Calculated properties

r²SCAN on HSE06 geometries gives Hf on Al's site in θ-Al2O3 (space group C2/m) (charge 0, spin 1/2, on the Al site with 6 O at a mean 1.93 Å, about Cs symmetry, nucleus: O with 3 Al at 1.78 to 1.84 Å, 3.15 Å from the atom with the most spin) (remark: in a test radical the isotropic part was over 25% off the all-electron value) a Fermi contact hyperfine coupling a_iso of ¹⁷O of -104 MHz and an anisotropic part b of the ¹⁷O hyperfine interaction (A∥ = a_iso + 2b) of -9.67 MHz.

r²SCAN predicts that one impact of a neutral 50 eV Ar atom on freestanding monolayer h-BN (incident at 30° from the normal, on a line that passes 1.61 Å from B at the top and 0.39 Å from N at the top, slab at 0 K, at the moment of the greatest force on the projectile) (remark: not checked against measurements; one trajectory, not a mean) has a potential energy referenced to the undisturbed surface and a distant projectile of 16.55 eV.

r²SCAN predicts that N replacing O near the interface of an amorphous Al2O3 layer on amorphous InGaZnO4 (3-coordinated site (all Al) in amorphous Al2O3, 1.4 Å away from interface 2) (remark: one site in one model; the same calculation in HSE06 missed its lab check) has a spacing of the (q/q−1) and (q+1/q) charge transition levels, U_eff = ε(q/q−1) − ε(q+1/q), at q = 0 of 1.56 eV.

HSE06 gives a complex of a vacant O site and La incorporated on the Hf sublattice in hafnon (HfSiO4) (charge -2, spin 1/2, about Cs symmetry, nucleus: O with 1 Si at 1.62 Å, 1 Hf at 2.08 Å and 1 La at 2.48 Å, 5.16 Å from the atom with the most spin, mean of 2 alike) a Fermi contact hyperfine coupling a_iso of ¹⁷O of -9.07 MHz, an anisotropic part b of the ¹⁷O hyperfine interaction (A∥ = a_iso + 2b) of -2.12 MHz, a ¹⁷O quadrupolar coupling constant CQ of -3.97 MHz, a quadrupolar asymmetry parameter ηQ of 0.08, an atomic spin population (Voronoi partitioning) of 0.027 electrons and a Ns↑ − Ns↓ in the atom's PAW sphere of 0.001 electrons.